Computed values

Na2Pt in P63/mmc, (10-10) surface, 12.7 Å film; PBEsol; avg. NN distance rNN 2.765 Å; distance between the top and bottom atomic planes of the slab 14.76 Å; closest atom–atom distance 2.681 Å
VS2 (vanadium disulfide) in P-3m1, two-dimensional crystal, 5L; PBE+D3(BJ); avg. NN distance rNN 2.331 Å; distance between the outermost atomic planes 25.44 Å; average spacing between adjacent layers 5.621 Å
γ-MoNi3, (1 0 0) surface, 4.1 Å thick film; LDA; avg. NN distance rNN 2.381 Å; distance between the top and bottom atomic planes of the slab 2.104 Å; closest atom–atom distance 2.360 Å
CsCuCl2Br in Cmcm, (1 0 0) surface, 14.5 Å thick film; PBEsol; avg. NN distance rNN 2.645 Å; distance between the top and bottom atomic planes of the slab 14.00 Å; closest atom–atom distance 2.288 Å
WSeS (tungsten sulfoselenide) in P-3m1, two-dimensional crystal, 3L; PBE+D3(BJ); avg. NN distance rNN 2.453 Å; distance between the outermost atomic planes 15.75 Å; average spacing between adjacent layers 6.246 Å
CaMg in Cmmm, (1 0 0) surface, 7.8 Å thick film; PBE; avg. NN distance rNN 3.265 Å; distance between the top and bottom atomic planes of the slab 6.109 Å; closest atom–atom distance 3.057 Å
ZrGeO4 in Cmmm, (100) surface, 13.1 Å film; PBEsol; avg. NN distance rNN 1.910 Å; distance between the top and bottom atomic planes of the slab 12.68 Å; closest atom–atom distance 1.785 Å
FeCoNi, (100) film, about 12 Å thick ({0001} on the underlying hexagonal axes), with Rh for the outermost Co; LDA; avg. NN distance rNN 2.401 Å; distance between the outermost atomic planes 10.06 Å; distance from a substituted site to the nearest host atom in the film 2.419 Å
ordered Ba0.5Sr0.5Rh2Ge2 in C2/m, (0 1 0) surface, 6.3 Å thick film; PBEsol; avg. NN distance rNN 2.572 Å; distance between the top and bottom atomic planes of the slab 4.887 Å; closest atom–atom distance 2.351 Å
ordered GaTe0.5Se0.5, two-dimensional crystal; PBE; avg. NN distance rNN 2.536 Å; distance between the outermost atomic planes 5.163 Å; unit cell dimension a 6.876 Å; mean nearest-neighbour (NN) distance of selenium for a coordination number of 3 2.512 Å; mean nearest-neighbour (NN) distance of tellurium for a coordination number of 3 2.691 Å
Cu (copper), slab model of the (0001) surface, thickness ≈ 13 Å, Ir substituted for the outermost Cu; PBE; avg. NN distance rNN 2.572 Å; distance between the outermost atomic planes 10.74 Å; distance from a substituted site to the nearest host atom in the film 2.668 Å
PtSTe in P6_3mc, two-dimensional crystal, 1-layer; PBE+D3(BJ); avg. NN distance rNN 2.530 Å; distance between the outermost atomic planes 3.149 Å; unit cell dimension a 3.535 Å
MgHfTiO5 in C2/m, (0 0 1) surface, 10.1 Å thick film; PBEsol; avg. NN distance rNN 1.923 Å; distance between the top and bottom atomic planes of the slab 9.338 Å; closest atom–atom distance 1.847 Å
Pt2Si3 in P6_3/mmc, (0001) surface, 18.1 Å thick film; PBE; avg. NN distance rNN 2.459 Å; distance between the top and bottom atomic planes of the slab 16.16 Å; closest atom–atom distance 2.367 Å
ordered Cd0.75Hg0.25S0.5Se0.5 in Cm, (0 1 0) surface, 10.8 Å thick film; PBE; avg. NN distance rNN 2.566 Å; distance between the top and bottom atomic planes of the slab 9.152 Å; closest atom–atom distance 2.456 Å
TaW5 in P2/m, (1 0 0) surface, 5.5 Å thick film; LDA; avg. NN distance rNN 2.541 Å; distance between the top and bottom atomic planes of the slab 3.905 Å; closest atom–atom distance 2.496 Å
CdI2-type ferrous bromide, two-dimensional crystal, 4L; rev-vdW-DF2; avg. NN distance rNN 2.602 Å; distance between the outermost atomic planes 21.73 Å; average spacing between adjacent layers 6.235 Å
Ni in Fm-3m, (111) surface, 8.0 Å film; PBEsol; avg. NN distance rNN 2.428 Å; distance between the top and bottom atomic planes of the slab 5.938 Å; closest atom–atom distance 2.428 Å
ordered Zr0.5Ti0.5Si2 in P2_1/m, (0 1 0) surface, 3.6 Å thick film; PBE; avg. NN distance rNN 2.453 Å; distance between the top and bottom atomic planes of the slab 2.235 Å; closest atom–atom distance 2.368 Å
Sc2GaAlN4 in P4/mmm, (110) surface, 8.7 Å film; PBEsol; avg. NN distance rNN 2.069 Å; distance between the top and bottom atomic planes of the slab 6.551 Å; closest atom–atom distance 1.973 Å
PdNiSi2 in Pmn2_1, (1 0 0) surface, 5.1 Å thick film; PBEsol; avg. NN distance rNN 2.278 Å; distance between the top and bottom atomic planes of the slab 3.413 Å; closest atom–atom distance 2.225 Å
PaPt3 in P6_3/mmc, (0001) surface, 10.1 Å thick film; r2SCAN; avg. NN distance rNN 2.850 Å; distance between the top and bottom atomic planes of the slab 7.489 Å; closest atom–atom distance 2.847 Å
W2MoSi6 in Fmmm, (110) surface, 7.8 Å film; PBEsol; avg. NN distance rNN 2.463 Å; distance between the top and bottom atomic planes of the slab 7.314 Å; closest atom–atom distance 2.355 Å
face-centered cubic elemental silver, (0 0 1) surface, 12.4 Å thick film; PBE; avg. NN distance rNN 2.909 Å; distance between the top and bottom atomic planes of the slab 10.27 Å; closest atom–atom distance 2.899 Å
ordered In0.5Ga0.5Se in R3m, two-dimensional crystal, 4L; r2SCAN+D3(BJ); avg. NN distance rNN 2.555 Å; distance between the outermost atomic planes 29.85 Å; average spacing between adjacent layers 8.262 Å
FeAlF5 in Immm, (1 0 0) surface, 5.4 Å thick film; PBE; avg. NN distance rNN 1.824 Å; distance between the top and bottom atomic planes of the slab 4.253 Å; closest atom–atom distance 1.733 Å
rock-salt indium(III) nitride in Fm-3m, (0 0 1) surface, 7.0 Å thick film; PBEsol; avg. NN distance rNN 2.307 Å; distance between the top and bottom atomic planes of the slab 4.620 Å; closest atom–atom distance 2.303 Å
Pb4SnS5 in R-3m, (11-20) surface, 6.3 Å film; PBE; avg. NN distance rNN 2.686 Å; distance between the top and bottom atomic planes of the slab 4.258 Å; closest atom–atom distance 2.531 Å
TiTaAl4 in Amm2, (0 1 0) surface, 5.9 Å thick film; PBE; avg. NN distance rNN 2.760 Å; distance between the top and bottom atomic planes of the slab 4.136 Å; closest atom–atom distance 2.696 Å
rutile stannic oxide in P4_2/mnm, (1 0 0) surface, 7.2 Å thick film; PBEsol; avg. NN distance rNN 2.033 Å; distance between the top and bottom atomic planes of the slab 6.890 Å; closest atom–atom distance 2.015 Å
ZrSn2Se6 in C2/m, two-dimensional crystal, 2L; PBE+D3(BJ); avg. NN distance rNN 2.704 Å; distance between the outermost atomic planes 9.321 Å; average spacing between adjacent layers 6.083 Å
WMoS2Se2 in Pm, sheet, 1 layer; PBE+D3(BJ); avg. NN distance rNN 2.448 Å; distance between the outermost atomic planes 3.255 Å; unit cell dimension a 3.220 Å; b-axis length 5.578 Å